[BEEF-vdW] WHfGeSi3 (space group P4mm): average volume per atom = 15 Å³ per atom
[HSE06] Sb2GeS (space group I-42d): formation energy per atom = 0.4 eV per atom